First-principles data

Fe3CoPtNi (P4mm) was studied in DFT-PBEsol, where its enthalpy of formation equals 0.0 eV per atom.